surface reaction Al(N(CH3)2)3* -> Al(N(CH3)2)2* + N(CH3)2* on Al3Sc(111) terminated by both Al and Sc, precovered with 6.9 Cl per nm², lateral cell area: 2.03 nm² | harmonic transition-state theory on RPBE//rev-vdW-DF2 (remark: may be too fast, as any rise to the separated fragments isn't counted) | common logarithm of the reaction probability per surface collision from the gas phase at 300 °C, layer blocking not included -26.0
monoclinic gallium oxide, interstitial O adjacent to In substituting for Ga (O_i–In_Ga), charge -1, spin 1/2, on the Ga site with 6 O at a mean 2.00 Å, about C1 symmetry, nucleus: O with 2 Ga at 2.02 to 2.10 Å, 2 O at 2.15 to 2.16 Å and 1 In at 2.29 Å, part of the defect and with the most spin | r2SCAN on HSE06 geometries (remark: this charge is never the stable one; in a test radical the isotropic part was over 25% off the all-electron value) | isotropic hyperfine parameter a for ¹⁷O -80.2 MHz | uniaxial hyperfine constant b of the oxygen-17 nucleus (A∥ = a + 2b) -106 MHz
Rh_i in amorphous Al3O3N, ground-state site in each structural model, averaged over models | PBEsol on r2SCAN geometries (remark: not checked against measurements; a learned potential made the glass) | E(+3/+2) - E_VBM 0.12 eV | E(+2/+1) - E_VBM 0.55 eV | E(+1/-1) - E_VBM 2.10 eV
rutile titanium dioxide (P4_2/mnm), Os substituting for Ti (Os_Ti), charge +2, spin 1, about C2h symmetry, nucleus: O with 1 Os at 1.90 Å and 2 Ti at 2.07 Å, 1.9 Å from the atom with the most spin, mean of 2 alike | r2SCAN on HSE06 geometries | e²qQ/h for ¹⁷O -3.00 MHz | net unpaired spin inside the atomic Voronoi polyhedron 0.061 electrons
BN (boron nitride) (F-43m), Si substituting for B adjacent to Si substituting for B (Si_B–Si_B), charge +1, spin 1/2, about C2v symmetry, nucleus: N with 3 B at 1.57 Å and 1 Si at 1.73 Å, 1.73 Å from the atom with the most spin, mean of 2 alike | DFT-HSE06 | principal component of A(¹⁴N) with the smallest absolute value 11.7 MHz | ¹⁴N principal hyperfine coupling constant (middle by magnitude) 11.7 MHz | A(¹⁴N) principal value (largest in magnitude) 12.8 MHz | part of the ¹⁴N hyperfine constant a_iso due to core-electron spin polarization 0.04 MHz
indium zinc oxide (amorphous, 1 In per 2 Zn), O atom (bonded to 2 In and 2 Zn; 2.96 Å from the defect) at an O vacancy holding one H (charge -1; as H on metal; the missing O was bonded to 2 In and 2 Zn; nearest metals Zn at 1.9 Å, In at 2.1 Å, In at 2.3 Å, Zn at 2.7 Å and Zn at 3.2 Å) | DFT-r2SCAN (remark: not checked against measurements; a learned potential made the glass; it may ionize in a larger cell; metals trap two of the electrons, and in HSE06 such forms are almost never as stable as charge +1; without the cell's charged background, about 0.2 eV higher per unit of positive charge; with the core hole its sign may differ) | initial-state O 1s binding energy relative to the average for oxygen in the defect-free film 0.24 eV | initial-state oxygen 1s core-electron binding energy minus that of the same atom without the defect 0.09 eV
gaseous RhH(PF3), name: hydrido(trifluorophosphine)rhodium | binary-encounter-Bethe (BEB) theory on G0W0 levels//ωB97X-D3(BJ) (remark: not checked against measurements) | total ionization cross section at an incident electron energy of 50 eV 12.4 Å² | total ionization cross section at an incident electron energy of 70 eV 13.5 Å² | total ionization cross section at an incident electron energy of 100 eV 13.7 Å² | total ionization cross section at an incident electron energy of 200 eV 11.7 Å² | total ionization cross section at an incident electron energy of 500 eV 7.32 Å² | total ionization cross section at an incident electron energy of 1000 eV 4.56 Å²
the aqueous reaction Si(NH2)2(OSiH3)(NHSiH3) + H2O2 → SiH3(NH2) + Si(NH2)2(OOH)(OSiH3), undissociated molecules at 1 mol/L in pure water, no explicit solvent | ωB97M-V/SMD//B3LYP-D4 (remark: checked against only a few measurements) | ΔG_rxn at 25 °C -20.0 kJ mol⁻¹ | electronic reaction energy -17.6 kJ mol⁻¹
uncovered (111) face of copper, surface Cu atom (bonded to 9 Cu, and to Zn of the adsorbate; level with the adsorbate-free surface's top heavy atom; one of 3 alike) beside the adsorbed product of the step ZnEt* → Zn* + Et* (earlier: ZnEt2 dissociates at its bond to Et), adsorbate coverage of 1.14 per nm² | r2SCAN on r2SCAN+rVV10 geometries (remark: the product may have lower forms) | ground-state Bader charge of Cu -0.07 e | Bader charge on core-ionised Cu, counting the hole's positive charge 0.42 e
a bilayer of MoSSe (S-Mo-Se from the bottom) on MoSSe (Se-Mo-S from the bottom) in AbA BcB stacking, at +4% biaxial strain, sites lettered from the bottom, anions in capitals | r2SCAN+rVV10 (remark: not checked against measurements) | VBM at Γ relative to the vacuum level above -4.773 eV | wavefunction weight on layer 1 from the bottom at the valence band edge Ev 46 % | wavefunction weight on layer 2 from the bottom at the valence band edge Ev 54 % | EC(K) − E_vac,top -4.521 eV | CBM weight on layer 1 from the bottom 100 % | CBM weight on layer 2 from the bottom 0.00 %
AlGa3P4 (P-43m), Li substituting for Al (Li_Al), ordered alloy | DD-RSH-CAM (remark: a charge may not be stable; a further charge may be stable) | maximum stable charge state 4 e
wurtzite aluminum nitride, Ti substituting for Al adjacent to Si substituting for Al (Ti_Al–Si_Al), lowest-energy structure taken separately for each charge | DFT-HSE06 (remark: not checked against measurements) | CTL (0/-1) referenced to the valence band edge, cell volume changed hydrostatically by -1.5% 5.555 eV | CTL (0/-1) referenced to the valence band edge, cell volume changed hydrostatically by +1.5% 5.474 eV | Fermi level above EV at which the stable charge state changes between 0 and -1, with -2% biaxial strain in the (001) plane 5.723 eV | thermodynamic transition level (0/-1) relative to the valence band maximum, uniaxial stress along [100] giving -1% strain, energetically preferred orientation 5.556 eV | thermodynamic transition level (0/-1) relative to the valence band maximum, uniaxial stress along [100] giving +1% strain, energetically preferred orientation 5.476 eV
C(100)-(2×1):H diamond with one H per dimer C, etch step (*C)2(*CH)CH + HCl(g) → (*C)(*CH)CHCl + *CH (HCl breaking the C-C back bond), 1.01 nm² slab model | HSE06-D3(BJ)//r2SCAN+rVV10 (remark: not checked against measurements) | adsorption energy ΔE_ads of the unreacted species (more negative = more strongly bound) -0.15 eV | reaction energy from separated reactants to product 3.39 eV | reaction energy from separated reactants to product at the most favorable site found 3.36 eV
H_Ta in TaSi2(10-12) (Si-terminated, site depth 1.2 Å), H relaxed to one side of the vacancy, including the energy of vacancy formation | rev-vdW-DF2 (remark: this method missed its lab check on pure metals; metastable, as the impurity lies lower away from the site) | E_subst(H_Ta) relative to ½ H2(g) and Ta(s) 2.52 eV | segregation energy ΔE_seg referenced to a like site 4.2 Å beneath the surface (negative values favour this site) -1.42 eV
monolayer PbTe in the SnS structure, relaxed from a polar start | r2SCAN+rVV10 (remark: not checked against measurements; it has no polar well) | VBM relative to the vacuum level above, at 0.83 of the Γ–X line measured from Γ -4.673 eV | conduction band minimum relative to the vacuum above (at 0.89 of the way from Γ to X) -3.158 eV
outward diffusion of P at the Si-terminated CoSi2(111) surface, 2.0 P atoms/nm², from its most stable site 2.58 to 5.16 Å deep to that up to 2.58 Å deep | rev-vdW-DF2 (remark: not checked against measurements; the thin clean slab is slightly more stable with its upper planes slid; metastable, as a structure with a displaced host atom lies over 1 eV lower; a whole plane shifted sideways, so it may depend on the slab's size; the saddle leads to a state with a displaced host atom; not the effective barrier, as the route passes a lower minimum that would trap the atom) | transition-state energy relative to the initial state, excluding zero-point energy 0.54 eV
formation of CH3Si(CH3)2GeH2Cl from SiCl(CH3)3 and GeH2 via gas-phase insertion | PBE0-D3(BJ)//ωB97X-D3(BJ) | reaction enthalpy ΔHr (298 K) -149.9 kJ mol⁻¹
indium gallium oxide (amorphous, 1 In per 2 Ga), In atom (bonded to 6 O; 2.63 Å from the defect) at interstitial H (charge +1; as a hydroxyl; nearest metals Ga at 2.3 Å, In at 2.4 Å, In at 2.6 Å, Ga at 2.7 Å and In at 2.9 Å) | HSE06 on r2SCAN geometries (remark: such values missed their lab check, which had only other elements; a learned potential made the glass) | ¹¹⁵In quadrupole coupling C_Q (eQV_zz/h) -149 MHz
loss of H⁺ and H2O from [CeF3(H2O)5]⁺ to give [CeF3(OH)(H2O)3] in water | PBE0-D3(BJ)/SMD//B3LYP-D4 with no outer waters and a literature proton hydration energy (remark: the same calculation in ωB97M-V/SMD missed its lab check; the method's mean absolute error on like measurements is 4.1 log units) | acid dissociation constant (pKa) at 25 °C 3.4
bare (0001) surface of hexagonal La2O3, band of the rock of CH3 bonded to Si (mixed with the antisymmetric Si-C stretch of CH3 bonded to Si; the lower in wavenumber of 2 such; 2 modes per cell) at the reacting site after the step SiMe3(NMe2) → SiMe3* + NMe2*, A_cell = 1.2 nm² | r2SCAN+rVV10 (remark: not checked against measurements; the product may have lower forms) | infrared intensity I⊥ (per cell, field perpendicular to the surface plane) 0.6 km/mol
aqueous [Cu(C2H2N3)(C2H3N3)(H2O)3]⁺ ion, square pyramidal, doublet, ligand bound by 2 ring N, protonated at ring N; ligand, in any protonation state: 1,2,4-triazole | ωB97M-V/SMD//B3LYP-D4 with 12 explicit outer waters | total IAO charge on the outer water molecules 0.26 e
m-Hf0.5Zr0.5O2 (P21/c) with 6.25% Se on the anion sublattice, zero stress, one Hf16Zr16O60Se4 special quasirandom structure (SQS) | r2SCAN+rVV10 | effective CN of Se 4.3 | average bond distance of Se to its bonded neighbors 2.705 angstrom
indium zinc oxide (amorphous, 2 In per 1 Zn), In atom (bonded to 6 O; 3.89 Å from the defect) at an O vacancy holding one H (charge -1; as H on metal; the missing O was bonded to 2 In and 2 Zn; nearest metals Zn at 1.8 Å, In at 1.8 Å, Zn at 2.3 Å, In at 2.3 Å and Zn at 3.3 Å) | DFT-r2SCAN (remark: such values missed their lab check, which had only other elements; a learned potential made the glass; the structure isn't a minimum in HSE06; it may ionize in a larger cell; metals trap two of the electrons, and in HSE06 such forms are almost never as stable as charge +1) | ¹¹⁵In quadrupole coupling C_Q (eQV_zz/h) -157 MHz | EFG asymmetry parameter η 0.73
GaF3(01-12) with one added GaF3 unit, reaction Ga(HCOO)3* → Ga(HCOO)3(g) at the added Ga atom (originally bonded to 6 F), 2.01 nm² cell | RPBE//r2SCAN+rVV10 (remark: not checked against measurements; a state is an ion pair, not a neutral adsorbed molecule; a state may be metastable) | E_des(etch product) 0.87 eV